Simulation summary

MoVS4 (No. 8), free-standing 2D crystal, 2 layers by r2SCAN+D3(BJ) → workfunction 6.17 eV
BaSr (P-3m1), (10-10) surface, 11.0 Å film by HSE06 → workfunction 2.37 eV
Ba2LaAu (P4mm), (110) surface, 8.3 Å film by HSE06 → workfunction 2.30 eV
RuRh2 (No. 139), (001) surface plane, 17.0 Å film by r²SCAN → workfunction 4.80 eV
HfWSi (Pnma), (100) surface, 13.8 Å film by r²SCAN → workfunction 3.36 eV
CoPt2Ni3 (No. 164), (10-10) surface plane, 4.6 Å film by r²SCAN → workfunction 4.98 eV
SnGeTe3, aluminum at the germanium position in a sheet, 1 in 6 by PBEsol → workfunction 4.84 eV
Ca4IrCu (No. 15), (001) surface plane, 5.3 Å film by HSE06 → workfunction 2.55 eV
BaAg2In2 (P4/nmm), (100) surface, 7.2 Å film by r2SCAN+SOC (remark: doubtful: the cells may differ in a second way, such as a distortion that only some of them made, so their differences needn't come from the stated change) → workfunction 3.25 eV
Nb5Pd4As4 (No. 87), (110) surface plane, 14.8 Å film by HSE06 → workfunction 4.18 eV
TiVFeCo (No. 216), (110) surface plane, 4.1 Å film by BEEF-vdW → workfunction 4.45 eV
Hf3Zr2S8Te2, niobium at the zirconium position (next to 6 S) in a sheet, 1 in 4 by r²SCAN → workfunction 5.19 eV